## Y2PdSn3 (Cm)
DFT-r2SCAN results
single-crystal elastic constant C46: -17.3 GPa

## Eu3Al2Ge4 (C2/m)
DFT-r2SCAN results
single-crystal elastic constant C44: 35.2 GPa
single-crystal elastic constant C55: 32.7 GPa
single-crystal elastic constant C66: 57.7 GPa
single-crystal elastic constant C15: 0.9 GPa
single-crystal elastic constant C25: -3.8 GPa
single-crystal elastic constant C35: -6.2 GPa

## (NH4)2Mo4O13 (P-1)
r2SCAN+rVV10 results
single-crystal elastic constant C44: 19.1 GPa
single-crystal elastic constant C55: 14.2 GPa
single-crystal elastic constant C66: 17.5 GPa
single-crystal elastic constant C14: -5.1 GPa
single-crystal elastic constant C15: 0.3 GPa
single-crystal elastic constant C16: -3.7 GPa

## Tb₃Cu₄Ge₄ (terbium copper germanide) (Immm, no. 71)
DFT-r2SCAN results
single-crystal elastic constant C44: 65.8 GPa
single-crystal elastic constant C55: 72.6 GPa
single-crystal elastic constant C66: 91.0 GPa

## Pd₂As (palladium arsenide) (Cmc2₁, no. 36)
DFT-r2SCAN results
single-crystal elastic constant C44: 31.8 GPa
single-crystal elastic constant C55: 55.0 GPa
single-crystal elastic constant C66: 24.3 GPa

## BiLa₆P₂S₃ (C2/m, no. 12)
r2SCAN+rVV10 results
single-crystal elastic constant C11: 165 GPa
single-crystal elastic constant C12: 27.2 GPa
single-crystal elastic constant C13: 30.3 GPa
single-crystal elastic constant C22: 132 GPa
single-crystal elastic constant C23: 70.3 GPa
single-crystal elastic constant C33: 124 GPa

## intermetallic YScIn (P6₃/mmc, no. 194)
DFT-r2SCAN results
single-crystal elastic constant C11: 120 GPa
single-crystal elastic constant C12: 54.1 GPa
single-crystal elastic constant C13: 31.5 GPa
single-crystal elastic constant C33: 97.7 GPa
single-crystal elastic constant C44: 46.7 GPa

## TiNiP2 (Pnma)
DFT-r2SCAN results
single-crystal elastic constant C44: 124 GPa
single-crystal elastic constant C55: 79.3 GPa
single-crystal elastic constant C66: 117 GPa